r2SCAN on r2SCAN+rVV10 geometries predicts that a surface Zr atom (bonded to 6 O, and to F of the adsorbate; 1.2 Å below the adsorbate-free surface's top heavy atom) beside intact adsorbed SF6 on bare (-111) surface of monoclinic ZrO2 (coverage 0.75 per nm²) has a Zr Bader charge (ground state) of 2.64 e and a Bader charge of Zr with the core hole (hole charge included) of 2.68 e.
r²SCAN predicts that Y on Hf's site next to Zr on Hf's site in monoclinic HfO2 (P21/c) (charge -1, atom: Zr with 7 O at 1.99 to 2.27 Å, part of the defect) has a net Bader charge on Zr in the ground state of 2.65 e.